According to GGA-PBEsol, the (110) facet of Li2SiO3 (lithium metasilicate) (Cmc2_1) (4.7 Å thick film) has an electron affinity of 1.74 eV.

According to r2SCAN+rVV10, PdCrO4(110) (I4_1md) (4.5 Å thick film) has an electron affinity of 6.13 eV.

According to rVV10, a sheet of TiS2I2 (P-1) (2 layers) has an electron affinity of 5.20 eV.

At the HSE12 level, the (100) surface of Cs2PtHgBr6 (I4/mmm) (15.6 Å film) shows an electron affinity of 4.28 eV.

At the HSEsol level, the (001) surface of SrSeO4 (Cmcm) (11.3 Å film) shows an electron affinity of 2.65 eV.

According to HSE06+D3, a free-standing 2D crystal of SbSeCl (P6_3mc) (3 ML) (remark: doubtful) has an electron affinity of 6.73 eV.

According to GGA-PBEsol, ordered Hg0.2Zn0.8Se0.2Te0.8(010) (Cm) (6.4 Å thick film) has an electron affinity of 3.70 eV.

According to HSE, the (010) facet of CsBr3 (cesium tribromide) (Pnma) (9.8 Å thick film) has an electron affinity of 3.46 eV.

According to HISS, SnGe5(001) (P2_1/m) (10.1 Å thick hydrogen-passivated film) (remark: doubtful: this k-mesh is coarse for a metal) has an electron affinity of 4.02 eV.

At the GGA-PBEsol level, ordered Cd0.8Hg0.2Se(100) (I-4m2) (8.6 Å thick film) shows an electron affinity of 4.48 eV.

According to r²SCAN, the (001) surface of CuZrF6 (C2/m) (8.3 Å film) has an electron affinity of 7.18 eV.

According to vdW-DF2, La2PdNiSb2(11-20) (P-6m2) (9.0 Å thick film) has an electron affinity of 3.87 eV.

At the HSE level, a neutral Mo vacancy in a sheet of MnTeMoO6 (36-atom cell) (remark: doubtful) shows an electron affinity of 4.87 eV.

According to GGA-PBEsol, the (110) surface of Cs4TlCl5 (I4) (7.6 Å film) has an electron affinity of 0.94 eV.

According to GGA-PBEsol, LiC2HO2(010) (P-1) (9.4 Å thick film) has an electron affinity of 3.34 eV.

According to GGA-PBEsol, Mg2AgInSe4(010) (Cm) (6.4 Å thick film) has an electron affinity of 4.28 eV.